Computed values

| Crystal | Space group | measured | Method | Remark | Formation energy per atom [eV atom⁻¹] |
|---|---|---|---|---|---|
| Zn2InAl3O8 | Cm | - | PBEsol | - | -2.35 |
| tetragonal Ba3O2Se | I4/mmm, No. 139 | - | LDA | - | -2.49 |
| Cs2Mn3O4 | C2/c | - | PBE+U | - | -1.77 |
| TaNbCo4 | P-6m2 | - | PBE | - | -0.19 |
| α-cristobalite germanium(IV) oxide | - | GeO2 (phase not stated): formation enthalpy -138.7 kcal/mol (crystalline) | MACE-MPA-0 (machine-learned potential) | - | -1.79 |
| HfVO4 | P21/c | - | PBE | doubtful: it includes the strain energy of another functional's geometry | -2.91 |
| cubic dicobalt phosphide (Co2P) | Fm-3m, No. 225 | Co2P (Pnma): formation enthalpy -45 kcal/mol (298 K) | PET-OMat-S (machine-learned potential) | - | -0.59 |
| orthorhombic Rb3VO3F2 | Fmm2, No. 42 | - | PBE+U | - | -2.62 |